Calculated properties

Task: estimate the finite-field PBEsol result for those unreacted N-H bonds that were held in place (23 per cell) around the step N-H* + SiCl4 → N-SiCl3* + HCl on β-Si3N4(0001) with surface densities of 6.0 nm⁻² for NH2 and 6.0 nm⁻² for NH (1.5 nm² per periodic cell) (remark: not checked against measurements; the product may have lower forms; each bond is taken as a local mode).
Answer: sum of the infrared intensities of their stretching vibrations after the step, for light polarized along the surface normal 203 km/mol

Task: estimate the finite-field PBEsol result for those unreacted O-H bonds that were held in place (1 per cell) around the step Hf-O-H* + TiCl4 → Hf-O-TiCl3* + HCl (earlier: HfCl4 binds at O-H and loses Cl as HCl, then H2O replaces the grafted group's Cl with OH, releasing HCl (three times)) on α-cristobalite SiO2(101) slab bearing 4.9 single silanols (≡Si-OH) per square nanometer of surface (1.6 nm² per periodic cell) (remark: not checked against measurements; the product may have lower forms; each bond is taken as a local mode).
Answer: sum of the infrared intensities of their stretching vibrations after the step, for light polarized along the surface normal 16 km/mol

Task: estimate the finite-field PBEsol result for those unreacted Ge-H bonds that were held in place (15 per cell) around the step GeH3* → GeH* + H2(g) (at the two atoms of one dimer (Ge-GeH3 and Ge-H)) on (001) face of germanium (2×1 structure, rest of the surface covered with H) (2.6 nm² per periodic cell) (remark: not checked against measurements; the product may have lower forms; each bond is taken as a local mode).
Answer: sum of the infrared intensities of their stretching vibrations after the step, for light polarized along the surface normal 329 km/mol